Calculated properties

[r2SCAN] cubic YScAgIn in F-43m, no. 216, neutral Ag antisite on the In site, 32-atom supercell, elemental reference states: defect formation energy = 0.79 eV
[r2SCAN] rhombohedral Na₂AgTlF₆ in R3, no. 146, neutral Tl antisite on the Ag site, 40-atom supercell, elemental reference states: defect formation energy = -1.35 eV
[PBEsol] rhombohedral Sr₂TlInI₆ in R3, no. 146, neutral Sr-site vacancy (site 1 of 2), 30-atom supercell, elemental reference states: defect formation energy = 4.36 eV
[HSE06] cubic YAl in Pm-3m, no. 221, neutral Al-site vacancy, 32-atom host supercell, Al-rich regime (remark: doubtful: it includes the strain energy of another functional's geometry): defect formation energy = 1.17 eV
[PBEsol] cubic Cu₇Zn in Fm-3m, no. 225, neutral Cu-site vacancy (next to 12 Cu), 32-atom host supercell, Cu-rich regime: defect formation energy = 1.23 eV
[r2SCAN+SOC] hexagonal BaMg₆Zn₄ in P-6m2, no. 187, neutral interstitial Mg, 33-atom supercell, elemental reference states (remark: doubtful: it includes the strain energy of another functional's geometry): defect formation energy = 1.63 eV
[rMS-RPBEl] tetragonal FePtCu₂ in P4mm, no. 99, neutral Pt-site vacancy, 32-atom supercell, elemental reference states (remark: doubtful: it includes the strain energy of another functional's geometry): defect formation energy = 2.07 eV
[PBEsol] triclinic ordered In₀.₁₂₅Ga₀.₃₇₅Al₀.₅N in P1, no. 1, neutral Al antisite on the Ga site (site 2 of 3), 32-atom supercell, elemental reference states (remark: doubtful: it relaxed to a cell whose proportions differ from the given one's by over 8%): defect formation energy = -1.75 eV
[r2SCAN+rVV10] cubic perovskite CsVF₃, neutral H at an interstitial site, 30-atom supercell, elemental reference states: defect formation energy = 2.17 eV
[HSE06] orthorhombic CaAgAsO₄ in Cmcm, no. 63, neutral O-site vacancy (site 2 of 2), 28-atom supercell, elemental reference states: defect formation energy = 3.01 eV
[r2SCAN] tetragonal Ba₂SrNBi in P4/mmm, no. 123, neutral Sr-site vacancy, 30-atom supercell, elemental reference states (remark: doubtful): defect formation energy = 2.23 eV
[r2SCAN] rhombohedral CsK₂InCl₆ in R3, no. 146, neutral In-site vacancy, 40-atom supercell, elemental reference states: defect formation energy = 7.67 eV